PBEsol gives a neutral Ta-on-Ir antisite (site 1 of 2) in TaWIr₆ (space group P4/mmm) (simulation box of 32 atoms) a DOS within ~0.4 eV of E_F of 0.470 states/eV per atom. PBEsol gives CdHg₄SeTe₄(100) (space group Imm2) (9.1 Å thin film) an EA of 4.40 eV. r2SCAN+rVV10 predicts that Co substituting for Al in AgAlTe2 (space group I-42d) (1 in 8) has a M_tot per cell of 2 μ_B and a highest spin moment of any atom of 2.176 μ_B. r2SCAN+rVV10 predicts that Al incorporated on the Sn sublattice (6-fold site) in Sn₄SbP₂ (space group R3̄m) (site fraction 1/16) has a DOS within ~0.4 eV of E_F of 0.341 states/eV per atom. vdW-DF-cx gives Al incorporated on the Hg sublattice (site 1 of 3) in Cd₃Hg₃S₅Se (space group P1) (site fraction 1/9) (remark: doubtful: it includes the strain energy of another functional's geometry) a substitutional energy of -1.43 eV. LDA predicts that AgCuAl2Se4 (space group I-42m) has a hole eff. mass (directional harmonic avg.) of 0.237 m_e. HSE06 gives Te incorporated on the W sublattice in β-WSi₂ (site fraction 1/9) a calculated E_gap (HOMO-LUMO) of 0.000 eV. r²SCAN gives Fe incorporated on the Cu sublattice in La₂CuO₄ (space group Cmce) (site fraction 1/4) a DOS within ~0.4 eV of E_F of 0.108 states/eV per atom, a spin polarization P close to the Fermi level of -19.14 %, a M_tot per cell of 3.585 μ_B and a highest spin moment of any atom of 3.406 μ_B. PBEsol predicts that the (10-10) surface of PdAuSb2 (space group P-3m1) (14.7 Å film) has a WF of 4.60 eV. PET-OMat-S (machine-learned potential) gives a neutral Si vacancy (next to 3 Ti and 3 W) in WTi5C4Si2 (space group P3m1) (48-atom cell, from the pure elements) a formation enthalpy of 1.56 eV. HSE06 gives LaPt₂PdSi₂(112̄0) (space group P3̄m1) (10.5 Å thin film) a WF of 4.22 eV. r²SCAN predicts that SnGeSc₄Te₈ (space group C222) has a cell volume per atom of 30.2 Å3/atom. HSEsol predicts that Rh₂In₃(0001) (space group P3̄m1) (10.9 Å thin film) (remark: doubtful) has a WF of 4.36 eV. r2SCAN+D3(BJ) predicts that a neutral As-on-Ca antisite in CaScAsO (space group Pmma) (simulation box of 32 atoms) has a calculated E_gap (HOMO-LUMO) of 0.000 eV. TM gives TaVB₃(001) (space group Cmcm) (9.1 Å thin film) (remark: doubtful: it includes the strain energy of another functional's geometry) a specific surface energy of 3.66 J/m^2. PBEsol gives Sn incorporated on the vanadium sublattice in Mg₃V₂O₈ (space group Cmce) (site fraction 1/4) a M_tot per cell of 1 μ_B and a highest spin moment of any atom of 0.305 μ_B. HSE06 predicts that FrRbK₂BrCl₃ (space group Pm) has a ΔH_f of -1.99 eV atom⁻¹. HISS predicts that a neutral vacant Se site (site 3 of 3) in ordered ZnS₀.₂₅Se₀.₇₅ (space group Cm) (simulation box of 32 atoms) has a calculated largest energy gap near the Fermi level of 3.107 eV and a calculated E_gap (HOMO-LUMO) of 3.107 eV. MACE-MPA-0 (machine-learned potential) predicts that BiIn₃Te₆ (space group P2₁/m) (remark: doubtful: it includes the strain energy of another functional's geometry) has a ΔH_f of -0.25 eV atom⁻¹. HSE12 gives CrAsTe(100) (space group Pca2₁) (9.4 Å thin film) an ionization potential of 5.41 eV. MS1 predicts that Cu substituting for Al in B2 PdAl (space group Pm-3m) (1 in 16) (remark: doubtful: it includes the strain energy of another functional's geometry) has a substitutional energy of 1.06 eV. r²SCAN gives SrBiO₂Cl(010) (space group P2₁/m) (4.2 Å thin film) an ionization potential of 6.04 eV. evGW@r2SCAN predicts that a neutral Hg interstitial in Mg2HgZn2Te5 (space group Imm2) (30-atom cell) has a calculated largest energy gap near the Fermi level of 1.853 eV and a calculated E_gap (HOMO-LUMO) of 1.853 eV. HSE06 predicts that CoNi₂Cu(112̄0) (space group R3̄m) (4.9 Å thin film) has a WF of 4.18 eV. r²SCAN gives Mn incorporated on the Co sublattice (site 2 of 4) in Co₄PtNi₃ (space group R3m) (dopant: Mn, 6.25%) a DOS within ~0.4 eV of E_F of 0.973 states/eV per atom, a spin polarization P close to the Fermi level of -70.22 %, a M_tot per cell of 40.68 μ_B and a highest spin moment of any atom of 3.515 μ_B. r²SCAN gives neutral H in an interstitial position in Ca₄GeSe₅ (space group I4) (simulation box of 30 atoms) a displacement d_max of the most displaced host atom of 0.607 Å. PET-OMAD-S (machine-learned potential) predicts that K₂PtTeSe (space group C2/m) has a bulk modulus B of 26 GPa. optB88-vdW gives a neutral vacant Ti site in ordered Hf₀.₂Ti₀.₈C (space group I4/m) (simulation box of 40 atoms) a DOS within ~0.4 eV of E_F of 0.241 states/eV per atom. PBEsol predicts that the (110) surface of CrB-type YGe (space group Cmcm) (7.9 Å film) has a WF of 2.45 eV. r2SCAN+SOC gives BaHAt(100) (space group P4/nmm) (9.4 Å thin film) (remark: doubtful: it includes the strain energy of another functional's geometry) a specific surface energy of 0.37 J/m^2. HISS+SOC predicts that the (100) surface of In2PSb (space group Ima2) (10.9 Å film) has a calculated lowest direct band-gap energy E_dir of 1.286 eV. SevenNet-0+D3(BJ) (machine-learned potential) gives TaNbSbO₇F (space group Amm2) a ΔH_f of -2.36 eV atom⁻¹.